First-principles data

1. diamond cubic Si in Fd-3m, S on Si's site next to interstitial Ni, net spin 0 μB at charge +2 and 1 μB at charge +1: DD-r2SCAN (remark: such values missed their lab check) emission width at 0 K (electron capture at charge +2) 0.08 eV, emission width at 0 K (hole capture at charge +1) 0.11 eV
2. β-Si$_{3}$N$_{4}$, selenium on the nitrogen site ($\mathrm{Se_{N}}$), N site surrounded by 3 Si atoms averaging 1.73 Å away, m$_{tot}$(q = +2) = 1 μB, m$_{tot}$(q = +1) = 0 μB, q = +1 not in its ground-state configuration: HISS (remark: such values missed their lab check) emission width at 0 K (electron capture at charge +2) 0.64 eV
3. monoclinic ZrO$_{2}$, tellurium on the oxygen site ($\mathrm{Te_{O}}$), O site surrounded by 3 Zr atoms averaging 2.09 Å away, m$_{tot}$(q = +3) = 1 μB, m$_{tot}$(q = +2) = 0 μB, q = +3 not in its ground-state configuration: DD-r2SCAN (remark: it has rearranged away from the named sites; one charge is never the lowest (negative U); the host also self-traps holes; such values missed their lab check) emission width at 0 K (hole capture at charge +2) 0.49 eV
4. InGaZnO$_{4}$ in P2/m, No. 10, nitrogen on the oxygen site ($\mathrm{N_{O}}$), ordered cations, at the O site with nearest neighbours 2 Ga + 2 Zn (d$_{avg}$ = 2.03 Å), spin moment 1 μB in the 0 charge state and 0 μB in the -1 charge state: HISS (remark: such values missed their lab check) emission width at 0 K (hole capture at charge -1) 0.46 eV
5. alpha-Al$_{2}$O$_{3}$ in R$\bar{3}$c, No. 167, sulfur on the oxygen site ($\mathrm{S_{O}}$), spin magnetic moments of 0 and 1 μB in charge states +4 and +3, respectively: HISS (remark: it has rearranged away from the named sites; one charge is never the lowest (negative U); an unsure charge correction; such values missed their lab check) emission width at 0 K (hole capture at charge +3) 0.89 eV
6. monoclinic HfO$_{2}$ in P2$_{1}$/c, No. 14, gold on the hafnium site ($\mathrm{Au_{Hf}}$), spin magnetic moments of 0 and 1 μB in charge states -1 and -2, respectively: HISS (remark: such values missed their lab check) emission width at 0 K (electron capture at charge -1) 0.64 eV
7. zincblende SiGe, mercury on the silicon site ($\mathrm{Hg_{Si}}$), ordered alloy, total magnetic moment 1 μB for q = -1 and 0 μB for q = -2: r2SCAN (remark: less sure for a partly filled level; such values missed their lab check) emission width at 0 K (electron capture at charge -1) 0.08 eV
8. wurtzite ZnO, oxygen vacancy complexed with an oxygen vacancy ($\mathrm{V_{O}}$–$\mathrm{V_{O}}$), spin magnetic moments of 1 and 0 μB in charge states +3 and +2, respectively: HSE06 (remark: one charge is never the lowest (negative U); the pair isn't bound at some charges; such values missed their lab check) emission width at 0 K (electron capture at charge +3) 0.36 eV
9. wurtzite GaN in P63mc, vacancy of N, net spin 0 μB at charge +3 and 1 μB at charge +2: r2SCAN (remark: one charge is never the lowest (negative U); one charge would lose its carrier to a band; such values missed their lab check) emission width at 0 K (electron capture at charge +3) 0.40 eV
10. β-Ga$_{2}$O$_{3}$ in C2/m, No. 12, arsenic on the oxygen site ($\mathrm{As_{O}}$), O site surrounded by 3 Ga atoms averaging 1.87 Å away, m$_{tot}$(q = +1) = 0 μB, m$_{tot}$(q = 0) = 1 μB, q = 0 not in its ground-state configuration: r2SCAN (remark: one charge is never the lowest (negative U); the host also self-traps holes; such values missed their lab check) emission width at 0 K (hole capture at charge 0) 0.50 eV
11. wurtzite AlN in P6$_{3}$mc, No. 186, nitrogen on the aluminum site ($\mathrm{N_{Al}}$), spin magnetic moments of 1 and 0 μB in charge states +1 and 0, respectively: HISS (remark: such values missed their lab check) emission width at 0 K (electron capture at charge +1) 0.41 eV, emission width at 0 K (hole capture at charge 0) 0.78 eV
12. 4H-SiC in P6$_{3}$mc, No. 186, magnesium on the silicon site ($\mathrm{Mg_{Si}}$), at the k site of Si, total magnetic moment 3 μ_B for q = +1 and 2 μ_B for q = 0: HSE06 (remark: such values missed their lab check) emission width at 0 K (electron capture at charge +1) 0.36 eV
13. α-quartz SiO$_{2}$, interstitial silver atom ($\mathrm{Ag_{i}}$), net magnetization 1 μB (q = 0), 0 μB (q = -1), metastable geometry for q = 0: r2SCAN (remark: one charge is never the lowest (negative U); such values missed their lab check) emission width at 0 K (electron capture at charge 0) 0.62 eV, emission width at 0 K (hole capture at charge -1) 0.58 eV
14. diamond-cubic Ge in Fd$\bar{3}$m, No. 227, substitutional carbon atom complexed with a germanium vacancy ($\mathrm{C_{Ge}}$–$\mathrm{V_{Ge}}$), spin magnetic moments of 1 and 2 μB in charge states -1 and -2, respectively: HISS (remark: the spin is unsure; such values missed their lab check) emission width at 0 K (electron capture at charge -1) 0.09 eV, emission width at 0 K (hole capture at charge -2) 0.06 eV
15. zincblende InP, interstitial hydrogen atom ($\mathrm{H_{i}}$), net magnetization 1 μB (q = 0), 0 μB (q = -1), metastable geometry for q = 0: DD-r2SCAN (remark: one charge is never the lowest (negative U); such values missed their lab check) emission width at 0 K (electron capture at charge 0) 0.17 eV
16. HfZrO$_{4}$ in Pc, No. 7, platinum on the hafnium site ($\mathrm{Pt_{Hf}}$), net magnetization 1 μB (q = -1), 0 μB (q = -2), metastable geometry for q = -1: DD-r2SCAN (remark: such values missed their lab check) emission width at 0 K (electron capture at charge -1) 0.58 eV